Computed values

| formula | space group | system | theory | remark | result |
|---|---|---|---|---|---|
| TiGe | P213 | - | r2SCAN+rVV10 | - | volume per atom 16.1 Å^3/atom |
| LTA-type zeolite SiO2 | - | vanadium substitutional on silicon | r2SCAN, against HSE06's band edges | - | donor depth below Ec 4.51 eV; acceptor level above the VBM 5.41 eV; deepest defect level measured from the nearest band edge 2.86 eV |
| Na2TiTeO6 | R3 | - | HSE06 | - | calculated E_gap 4.43 eV |
| Sr3Ga2O6 | C2/m | - | r2SCAN | - | volume per atom 14.0 Å^3/atom |
| Si2Se | Pmmn | - | optB86b-vdW | - | volume per atom 22.0 Å^3/atom |
| Ag5Ca3 | P-62m | - | r2SCAN | - | total magnetic moment per atom 0.00 Bohr magnetons per atom |
| Ti5Al2N3 | R-3m | - | r2SCAN | - | E_f -1.42 eV per atom |
| ordered Mg0.5Hg0.5Se | Pmn21 | - | HSE06 | - | calculated E_gap 1.32 eV |
| CsCl-type CdGd | Pm-3m | - | r2SCAN | - | mass density 8.44 g/cm³; decomposition energy (negative if stable) -22 meV/atom; E_coh per atom 2.91 eV per atom; electronic DOS g(EF) 0.57 per eV per atom |
| D022 Al3Ta (112) | - | - | r2SCAN | on (112), with the saddle 0.82 eV below the gas | DFT-r2SCAN reaction barrier for H2 dissociation starting from the free molecule and clean surface 0 eV |
| O'3-NiNaO2 | C2/m | - | r2SCAN+U+rVV10 | - | total magnetic moment per atom 0.00 Bohr magnetons per atom |
| Ti3HgN2 | P63/mmc | - | r2SCAN | - | E_f -1.40 eV per atom |
| CuPt-ordered GaAs0.5P0.5 | - | - | r2SCAN | - | total magnetic moment per atom 0.00 Bohr magnetons per atom |
| SnAuHgCuTe3S | Cm | - | HSE06 | - | calculated E_gap 0.40 eV |
| Mg2SnGeP4 | I-4 | - | HSE06 | - | calculated E_gap 2.27 eV |
| VGe2 (10-10) | P6222 | - | PBEsol | - | γ_surf 1.63 J/m2 |
| CaAl2Si2-type Mg2BaAs2 (10-11) | - | - | r2SCAN | - | γ_surf 0.49 J/m2 |
| CdNi4Sb12 | Im-3 | - | r2SCAN+rVV10 | - | total magnetic moment per atom 0.00 Bohr magnetons per atom |
| scheelite VSmO4 | - | ion: H, by: interstitial, directions: 3 | a search for hops corrected in HSE06 (with a learned potential, which alone relaxed some or all structures) | - | energy barrier for interstitial hydrogen migration in three dimensions with the HSE06 hybrid functional 0.593 eV |
| Al4Hf2C5 | P63mc | - | r2SCAN | - | shear modulus of elasticity 144 GPa; elastic modulus (E) 347 GPa |
| In5Co2Zr4 (10-1) | P2/m | - | RPBE | - | DFT (RPBE) adsorption energy for H* -0.42 eV; DFT (RPBE) adsorption energy for N* -0.68 eV; RPBE adsorption energy of H relative to that of N 0.26 eV |
| barium tetragermanate-type BaSi4O9 | P321 | - | r2SCAN | - | total (electronic + ionic) dielectric constant 8.6 |
| K2NiF4-type ZrSr2O4 | - | - | an optimally tuned hybrid (PBE-based) | - | tuned percentage of short-range HF exchange 25.4 %; spread of the Wannier function used for tuning 1.49 Å² |
| Sc6SiSe5 | C2/m | (10-1) surface | r2SCAN | - | work function φ 3.12 eV |
| YLa3O6 (110) | Ia-3 | - | r2SCAN | from the mean of two faces 0.8 eV apart | IE (semilocal DFT) 4.42 eV; semilocal EA 0.92 eV |
| GeSiO4 | Cmmm | (010) surface | r2SCAN | - | γ_surf 1.38 J/m2 |
| Ir6Sc17CuO36 | P1 | - | HSE06 | - | calculated E_gap 1.06 eV |
| Pt2PdTa (001) | Pmmn | - | RPBE | on (001), next to Ta | Ea(H2(g) dissociative adsorption, RPBE) 0.29 eV; H2 dissociation TS energy (RPBE) 0.29 eV |
| WAl2O6 | Pbcn | - | r2SCAN | - | K0 238 GPa |
| RhCeSb | Pnma | - | r2SCAN | - | largest local moment 0.85 Bohr magnetons; volume magnetization μ0M 0.00 T; unsigned degree of spin polarisation at EF 0.00 %; energy advantage of parallel spin alignment over the best alternative arrangement -9 meV per magnetic atom |
| β-Nb2C | P-31m | Zr at infinite dilution | r2SCAN | - | heat of solution of zirconium on the niobium sublattice -0.07 eV; solution energy of Zr on the Nb site at saturation 0.51 eV; change in supercell volume on replacing one niobium atom with zirconium 3.8 Å3 |
| Y2Pd3Al5 | Ibam | - | r2SCAN | - | shear modulus of elasticity 42 GPa; elastic modulus (E) 113 GPa |